Simulation summary

r2SCAN-D4//ωB97X-D3(BJ) run on the gas-phase dissociative ionization e⁻ + SO2 → SO + O⁺ + 2 e⁻ (remark: not checked against measurements) finished: thermochemical threshold energy at 0 K = 19.11 eV
B2GP-PLYP-D3(BJ)//ωB97X-D3(BJ) run on gas-phase dissociation TiCp(OMe) → Ti(OMe) + Cp (remark: not checked against measurements; a ground state's spin is unsure) finished: bond dissociation energy at 0 K = 4.74 eV
HSE06-D3(BJ)//r2SCAN+rVV10 run on Cl-covered Si(001)-2×1, strained by +1.5% in its plane, reaction GeH4(g) + Cl* → H* + GeH3Cl(g) (exchange with a surface group; the two bonds swap partners) at a surface Si atom, 2.44 nm² cell (remark: not checked against measurements) finished: adsorption energy before reaction (negative if bound) = -0.18 eV, reaction energy (from the separated reactants to the separated products) = 0.28 eV, reaction energy (from the separated reactants to the adsorbed products, before desorption) = 0.10 eV, desorption energy of the gaseous product = 0.19 eV
LDA run on wurtzite BeO with Mg on 16.7% of the cation sites, stress-free, one quasi-random Be40Mg8O48 cell, single domain (remark: not checked against measurements) finished: elastic constant C11 = 370 GPa, elastic constant C12 = 138 GPa, elastic constant C13 = 119 GPa, elastic constant C33 = 362 GPa, elastic constant C44 = 115 GPa
r2SCAN + harmonic transition-state theory run on an extra Cl atom in amorphous Ta36Si14N50, mean over cells, no tunneling (remark: not checked against measurements; a most stable site has a host atom moved to another place, and a lower one may have been missed; the glass itself settled at a site, which makes this unsure; leaves out a cell with no converged saddle; for H in metallic glasses such barriers are mostly above the measured ones; a learned potential made the glass; may be off by several orders of magnitude) finished: log10 of the diffusivity in m²/s (25 °C) = -81.0, log10 of the diffusivity in m²/s (100 °C) = -66.1, log10 of the diffusivity in m²/s (400 °C) = -39.8
rev-vdW-DF2 run on Si substituting for Co at the coincidence interface of B20 CoSi(001) with two sheets of graphene, 0.77 nm² per antisite atom, surface-cell ratio 4:15, rotation angle 15°, 0.8% and -3% strain applied to graphene (remark: not checked against measurements; an idealized interface, with no sites tried inside the graphene; the interface was relaxed in a higher electronic state) finished: segregation energy from a substitutional site in bulk CoSi (negative if bound) (most stable site) = -2.46 eV
ωB97M(2)//PBE0-D3(BJ) run on gas-phase reaction Te(NEtMe)2 → TeH(NEtMe) + MeN=CHMe (remark: not checked against measurements) finished: activation enthalpy at 298 K (one step) = 198.3 kJ/mol
HSE06 run on V_O–H complex with a single H in a-InGaZnO₄ (quenched at 3 K/ps) (remark: a learned potential made the glass; not checked against measurements; leaves out levels buried in the valence band; some of its traps are shallow in r2SCAN, and may ionise in a larger cell) finished: standard deviation over sites of the filled Kohn-Sham defect level (charge -1) = 0.30 eV
RPBE//rev-vdW-DF2 run on reaction Co(iPr-amd)2(g) + Al(CH3CH(CH2)CH3)3(g) → CoAl(s) + 3 CH3C(CH2)CH3(g) + 10/3 CH3CCH(g) + 2 CH3CN(g) + 2 HCN(g) + 47/6 H2(g), iPr-amd: N,N'-diisopropylacetamidinate (remark: this method missed its lab check, putting depositions too far uphill) finished: electronic reaction energy = 11.76 eV, reaction free energy with each gas at 1 bar (200 °C) = -2.27 eV, reaction free energy with each gas at 1 bar (300 °C) = -4.68 eV, reaction free energy with each gas at 1 bar (400 °C) = -7.11 eV
HSE06 + transition-state theory with r2SCAN prefactors run on an O vacancy in amorphous Ga-Zn oxide (Ga:Zn = 2:1), 168-atom sample no. 2 (remark: a learned potential made the glass; not checked against measurements) finished: log10 of the defect's diffusivity in cm²/s (charge +2, at 100 °C) = -22.1, log10 of the defect's diffusivity in cm²/s (charge +2, at 200 °C) = -17.5, log10 of the defect's diffusivity in cm²/s (charge +2, at 300 °C) = -14.4, log10 of the defect's diffusivity in cm²/s (charge +2, at 400 °C) = -12.2
PBEsol + defect scattering theory run on Al₃Nb [I4/mmm], off-center F on the Al site, Al on 2b sites, Al3Ti prototype (D0_22) (remark: not checked against measurements; only the initial slope, as a whole at.% may add far less) finished: residual resistivity in the dilute limit (averaged over directions) = 225 μΩ cm per at.%
transition-state theory on r2SCAN+rVV10 run on clean Ru(0001) surface, reaction Hf(OiPr)4 → C12H27HfO4* + H* (by C-H scission; Hf(OiPr)4 = tetraisopropoxohafnium) at a full inhibitor layer of (dimethylamino)trimethylsilane (bound by SiMe3(NMe2) → SiC5H14N* + ½ H2; 1.9 per nm²), 1.57 nm² surface unit cell, gas-phase pressure of 10 Pa (remark: not checked against measurements; an unconfirmed saddle; the inhibitors move aside, over an unknown barrier; with estimated vibrations) finished: Arrhenius activation energy of the reaction from the adsorbed state (250 °C) = 0.17 eV, log10 of the prefactor of the reaction from the adsorbed state in s⁻¹ (250 °C) = 11.4, log10 of the rate constant of the reaction from the adsorbed state in s⁻¹ (250 °C) = 9.8, log10 of the reverse rate constant in s⁻¹ (250 °C) = 7.9, log10 of the reaction probability per collision (250 °C) = -7.1